crystal & symmetry & functional & result & lab value \\
\hline
AcRh(BO3)2 & R-3 & r2SCAN shifted to the HSE06 gap & refractive index at 589 nm (across c) 2.05; refractive index at 589 nm (along c) 1.89 & - \\
RbBrCl4 & P-1 & r2SCAN+rVV10 shifted to the HSE06 gap & refractive index at 589 nm (at 52° from a) 1.58; refractive index at 589 nm (at 37° from c) 2.31; refractive index at 589 nm (at 24° from b) 2.58 & - \\
triclinic Na2FeU2(C2O4)6·4H2O & #2 & r2SCAN+U shifted to the HSE06 gap & refractive index at 589 nm (at 33° from a) 1.69; refractive index at 589 nm (at 55° from b) 1.73; refractive index at 589 nm (at 32° from c) 1.79 & - \\
Ag2MnSiSe4 & I-42m & r2SCAN+rVV10 shifted to the HSE06 gap & refractive index at 589 nm (across c) 2.84; refractive index at 589 nm (along c) 2.95 & - \\
X2 phase Y$_{2}$SiO$_{5}$ & - & r2SCAN shifted to the HSE06 gap & refractive index at 589 nm (along b) 1.79; refractive index at 589 nm (perpendicular to the bc plane) 1.79; refractive index at 589 nm (along c) 1.81 & refractive index = 1.8 (monoclinic C, single crystal) \\
KIO$_{3}$ & R3 & r2SCAN shifted to the HSE06 gap & refractive index at 589 nm (across c) 1.98; refractive index at 589 nm (along c) 1.78 & KIO3 (monoclinic): refractive index = 1.7 (single crystal, at 589 nm, least principal value); KIO3 (triclinic, P1): refractive index = 1.6959 (single crystal, at 589 nm, least principal value, 298 K) \\
NiLuRbO$_{3}$ & Cmcm & r2SCAN+U shifted to the HSE06 gap & refractive index at 589 nm (along a) 1.90; refractive index at 589 nm (along b) 1.80; refractive index at 589 nm (along c) 1.94 & - \\
RbAgIrF6 & C2 & r2SCAN shifted to the HSE06 gap & refractive index at 589 nm (at 6° from c) 1.57; refractive index at 589 nm (nearly perpendicular to the bc plane) 1.81; refractive index at 589 nm (along b) 2.06 & - \\
LaIrO3 & Pnma & r2SCAN shifted to the HSE06 gap & refractive index at 589 nm (along a) 2.94; refractive index at 589 nm (along b) 2.82; refractive index at 589 nm (along c) 2.88 & - \\
Sc$_{2}$YRb$_{3}$Se$_{6}$ & C2/m & r2SCAN+rVV10 shifted to the HSE06 gap & refractive index at 589 nm (perpendicular to the ab plane) 2.39; refractive index at 589 nm (along b) 2.58; refractive index at 589 nm (along a) 2.58 & - \\
Dy2Ti2O5Se2 & I4/mmm & r2SCAN shifted to the HSE06 gap & refractive index at 589 nm (across c) 2.70; refractive index at 589 nm (along c) 3.03 & - \\
LaSeF & Pnma & r2SCAN+rVV10 shifted to the HSE06 gap & refractive index at 589 nm (along a) 2.39; refractive index at 589 nm (along b) 2.16; refractive index at 589 nm (along c) 2.22 & - \\
Na2Tl3InBr6 & C2/m & r2SCAN+rVV10 shifted to the HSE06 gap & refractive index at 589 nm (at 24° from a) 2.25; refractive index at 589 nm (along b) 2.25; refractive index at 589 nm (at 11° from c) 2.29 & - \\
CdC$_{5}$ONH$_{5}$Cl$_{2}$ & C2/c & r2SCAN+rVV10 shifted to the HSE06 gap & refractive index at 589 nm (at 22° from a) 1.65; refractive index at 589 nm (at 15° from c) 1.85; refractive index at 589 nm (along b) 1.97 & - \\
RhTl$_{3}$F$_{7}$ & P1 & r2SCAN+rVV10 shifted to the HSE06 gap & refractive index at 589 nm (at 27° from c) 1.34; refractive index at 589 nm (at 39° from b) 1.75; refractive index at 589 nm (at 20° from a) 1.87 & - \\
W$_{2}$NiMgO$_{8}$ & P1 & r2SCAN+U shifted to the HSE06 gap & refractive index at 589 nm (at 30° from c) 2.11; refractive index at 589 nm (at 31° from a) 2.17; refractive index at 589 nm (at 29° from b) 2.26 & - \\
C$_{5}$H$_{6}$ClN$_{3}$O$_{3}$ & P2$_{1}$/c & r2SCAN+rVV10 shifted to the HSE06 gap & refractive index at 589 nm (at 46° from a) 1.52; refractive index at 589 nm (along b) 1.87; refractive index at 589 nm (at 32° from c) 2.07 & - \\
RbCe2Br6 & C2/c & r2SCAN+U shifted to the HSE06 gap & refractive index at 589 nm (along b) 1.74; refractive index at 589 nm (at 50° from c) 1.76; refractive index at 589 nm (at 24° from a) 1.81 & - \\
Pu$_{2}$LaNa$_{3}$Se$_{6}$ & C2/m & r2SCAN+rVV10 shifted to the HSE06 gap & refractive index at 589 nm (nearly perpendicular to the ab plane) 2.27; refractive index at 589 nm (at 5° from a) 2.53; refractive index at 589 nm (along b) 2.56 & - \\
VSrCsI$_{6}$ & C2 & r2SCAN+U+rVV10 shifted to the HSE06 gap & refractive index at 589 nm (along c) 2.01; refractive index at 589 nm (along b) 2.04; refractive index at 589 nm (along a) 2.31 & - \\
NdLiOSe & P4/nmm & r2SCAN shifted to the HSE06 gap & refractive index at 589 nm (across c) 2.37; refractive index at 589 nm (along c) 2.27 & - \\
GaK$_{2}$I$_{3}$ & Immm & r2SCAN+rVV10 shifted to the HSE06 gap & refractive index at 589 nm (along a) 2.08; refractive index at 589 nm (along b) 2.16; refractive index at 589 nm (along c) 2.05 & - \\
Tm$_{2}$Te$_{4}$O$_{11}$ & C2/c & r2SCAN shifted to the HSE06 gap & refractive index at 589 nm (at 46° from c) 2.01; refractive index at 589 nm (along b) 2.16; refractive index at 589 nm (at 30° from a) 2.27 & - \\
PaCu$_{2}$Ba$_{2}$Se$_{5}$ & C2/m & r2SCAN+rVV10 shifted to the HSE06 gap & refractive index at 589 nm (at 37° from a) 2.67; refractive index at 589 nm (at 11° from c) 2.78; refractive index at 589 nm (along b) 2.83 & - \\